compound; space group; method; energy separation between the two highest valence bands [eV]
ScGaS3; #62; r²SCAN; 0.00
C15H8N2OS; #4; r²SCAN+rVV10; 0.10